Simulation summary

r²SCAN+rVV10 run on VMo2 [C2/m], (001) surface, 13.1 Å film finished: workfunction = 4.7 eV
TM run on HfNb2Mo [P4/mmm], (110) surface, 4.6 Å film finished: workfunction = 4.4 eV
DFT-PBEsol run on Ga₄ScTa₂, (101) thin film, thickness ≈ 13 Å, indices referred to the ordered cell, In substituted for the outermost Ga finished: workfunction = 4.6 eV
DFT-PBEsol run on (010)-oriented Ag₂Al₄Cu₃Ti surface [Cm, #8], 8.3 Å thick film finished: workfunction = 4.3 eV
rev-vdW-DF2 run on (11-20)-oriented C₃TaVW surface [P3m1, #156], 9.2 Å thick film finished: workfunction = 4.6 eV
optB88-vdW run on (100)-oriented Al₂Pt₅Y surface [I4/mmm, #139], 10.2 Å thick film finished: workfunction = 4.7 eV
HISS+SOC run on (100)-oriented BiSbSrZn surface [I4/mmm, #139], 9.0 Å thick film finished: workfunction = 3.9 eV
DFT-HSE06 run on (111)-oriented Cu3Au-type MgPt₃ surface, 11.3 Å thick film finished: workfunction = 4.9 eV
BEEF-vdW run on (110)-oriented In₅Mg₄Zn surface [P4/mmm, #123], 4.5 Å thick film finished: workfunction = 4.1 eV
DFT-r2SCAN run on (010)-oriented Mo₅TiV₆ surface [Cmmm, #65], 6.5 Å thick film finished: workfunction = 4.8 eV
DFT-HSE06 run on (001)-oriented SnTi₂ surface [I4/mmm, #139], 18.0 Å thick film finished: workfunction = 3.8 eV
DFT-HSE06 run on (110)-oriented Ba₂GaSn₆ surface [Fm-3m, #225], 14.4 Å thick film finished: workfunction = 3.4 eV
r²SCAN+D3(BJ) run on ClHSc [R-3m, #166], freestanding sheet, 2 ML finished: workfunction = 3.7 eV
DFT-PBEsol run on Sb₅ScY₄, (100) thin film, film thickness ~14 Å, {310}-oriented with respect to the parent cubic axes finished: workfunction = 4.2 eV
mBEEF run on HfSe₃Te₃Zr₂ [Cm, #8], freestanding sheet, 2 ML finished: workfunction = 5.2 eV
DFT-HSE06 run on La6ZnIn [I4/mmm], (100) surface, 13.2 Å film finished: workfunction = 3.0 eV
DFT-PBEsol run on (100)-oriented CuOPTh surface [P4/nmm, #129], 7.7 Å thick film finished: workfunction = 3.3 eV
HISS run on Y3NiIn5, (10-10) film, about 13 Å thick (on the ordered crystal's own axes), with Tl for the outermost In (remark: doubtful) finished: workfunction = 3.7 eV
DFT-PBEsol run on (100)-oriented Pb₂U surface [Cmmm, #65], 4.5 Å thick film finished: workfunction = 3.9 eV
HSEsol run on (110)-oriented AuCuSn surface [F-43m, #216], 10.7 Å thick film finished: workfunction = 4.7 eV
DFT-PBEsol run on (0001)-oriented Co₃Ti₄ surface [P6₃/m, #176], 10.5 Å thick film finished: workfunction = 4.1 eV
AM05 run on Ta2Mo3 [R-3m], (0001) surface, 9.3 Å film finished: workfunction = 3.4 eV
DFT-r2SCAN run on (101)-oriented Co₅CuTi₄ surface [P4/mmm, #123], 8.7 Å thick film (remark: doubtful) finished: workfunction = 3.7 eV
r²SCAN+D3(BJ) run on Nb2In5 [P4/mbm], (100) surface, 15.0 Å film finished: workfunction = 4.1 eV
BEEF-vdW run on (110)-oriented AlAuTa₂ surface [P4/mmm, #123], 6.0 Å thick film finished: workfunction = 4.3 eV
DFT-PBEsol run on (11-20)-oriented AgNiPt₂ surface [R-3m, #166], 4.1 Å thick film finished: workfunction = 4.9 eV
DFT-HSE06 run on (10-10)-oriented CNb₂Ti surface [P6₃/mmc, #194], 13.3 Å thick film finished: workfunction = 3.3 eV
DFT-HSE06 run on (0001)-oriented AgAl surface [P6₃/m, #176], 9.4 Å thick film finished: workfunction = 4.2 eV
DFT-HSE06 run on (11-20)-oriented Co₃Zn surface [R-3m, #166], 6.3 Å thick film finished: workfunction = 4.3 eV
r²SCAN+SOC run on YZn2Ga2 [P4/nmm], (100) surface, 6.1 Å film (remark: doubtful: the cells may differ in a second way, such as a distortion that only some of them made, so their differences needn't come from the stated change) finished: workfunction = 3.9 eV
DFT-HSE06 run on (110)-oriented Fe₄Hf₅Mo surface [P4/mmm, #123], 6.6 Å thick film finished: workfunction = 4.5 eV
DFT-PBEsol run on SnZr₃, (001) thin film, around 10 Å in thickness finished: workfunction = 4.2 eV